formula, system, method, remark, result
a-HfO2 (6.7 OH/nm²), "Cl atom (in Cl5W; bonded to W; Cl-W 2.34 Å) of reacted WCl6 (split into Cl5W (on Hf and O) and Cl (on Hf)), surface coverage 0.84 nm⁻²", PBEsol ΔSCF on r2SCAN+rVV10 geometries, "not checked against measurements; one small patch, and a learned potential made the glass; other products may be lower; less sure, as electrons probably drifted into a level that the hole pulls down", Cl 2p3/2 BE shift (reference: Cl attached to W in WCl6 vapor) -2.38 eV
"θ-TaN(0001), with a full layer of NH in the places of the next N", "Cl atom (in Cl3Ta; bonded to Ta; accepting an H bond from N; Cl-Ta 2.39 Å; one of 2 alike) of the adsorbed product of the step N-TaCl4* + H → N-TaCl3* + HCl (earlier: TaCl5 binds at N-H and loses Cl as HCl), surface coverage 1.12 nm⁻²", PBEsol ΔSCF on r2SCAN+rVV10 geometries, "not checked against measurements; an idealized termination; the program warned about the relaxation's electronic state; the slab is probably too thin, so it may be 0.4 eV off; the product may have lower forms", "ΔEB(Cl 2p3/2) + Φ(adsorbate-free surface), relative to the average over 5 Cl bonded to Ta in gaseous TaCl5 -5.04 eV"
adsorbate-free Mo(110), "Cl atom (bonded to Ta, and to Mo of the surface; one of 2 alike) of intact adsorbed TaCl5, surface coverage 0.89 nm⁻²", RPBE ΔSCF on r2SCAN+rVV10 geometries, "not checked against measurements; at best metastable, as a reacted form is lower", "ΔEB(Cl 2p3/2) + Φ(adsorbate-free surface), relative to the average over 5 Cl bonded to Ta in gaseous TaCl5 -2.50 eV"
"ZnO(10-10) (wurtzite), fluorinated, 11.9 F per square nanometre", "Cl atom (bonded to Si, and to Zn of the surface) of intact adsorbed SiMe3Cl, surface coverage 0.75 nm⁻²", HSE06 ΔSCF on r2SCAN+rVV10 geometries, "not checked against measurements; the surface is metastable, as it has a lower form; at best metastable, as a reacted form is lower; a bond of the surface opens", Cl 2p3/2 XPS chemical shift from Cl bound to Si in gas-phase chlorotrimethylsilane (TMSCl) 1.49 eV
Ir(111) with one fcc-bound O atom per four top-layer Ir atoms (2×2 periodicity), "Cl atom (bonded to Ir of the surface) of reacted TaCl5 (split into Cl4Ta (on Ir and O) and Cl (on Ir)), surface coverage 0.98 nm⁻²", r2SCAN ΔSCF on r2SCAN+rVV10 geometries, not checked against measurements; other products may be lower, "ΔEB(Cl 2p3/2) + Φ(adsorbate-free surface), relative to the average over 5 Cl bonded to Ta in gaseous TaCl5 -3.49 eV; initial-state part of the Cl 2p3/2 shift (relative to Cl bonded to Ta in gaseous TaCl5, a mean over 5 such atoms, after adding the adsorbate-free surface's work function) -0.80 eV; final-state (screening) part of the Cl 2p3/2 shift (relative to Cl bonded to Ta in gaseous TaCl5, a mean over 5 such atoms, after adding the adsorbate-free surface's work function) -2.69 eV"
hydroxylated monoclinic ZrO2(-111) surface (4.5 bridging OH/nm²), "Cl atom (bonded to Ta; accepting 2 H bonds from O; one of 3 alike) of intact adsorbed TaCl5, surface coverage 0.75 nm⁻²", r2SCAN ΔSCF on r2SCAN+rVV10 geometries, not checked against measurements; a bond of the surface opens, "Cl 2p3/2 core-level shift vs. the mean of the 5 Cl atoms bonded to Ta in gas-phase TaCl5 -2.29 eV; Cl 2p3/2 initial-state CLS relative to the Cl bonded to Ta in the free TaCl5 molecule, mean of 5 such atoms -1.29 eV; final-state effect on the Cl 2p3/2 BE shift, referenced to Cl bonded to Ta in the gas-phase TaCl5 molecule (average of 5 such atoms) -1.00 eV"
OH-terminated AlN(0001) with H2O replacing OH on one in four of the top Al atoms, "Cl atom (bonded to Mo; one of 2 alike) of intact adsorbed MoO2Cl2, surface coverage 1.00 nm⁻²", HSE06 ΔSCF on r2SCAN+rVV10 geometries, "not checked against measurements; the slab has an unscreened polarization field; the surface is metastable, as it has a lower form; less sure, as electrons probably drifted into a level that the hole pulls down", Cl 2p3/2 BE shift (reference: Cl attached to Mo in MoO2Cl2 vapor) -2.67 eV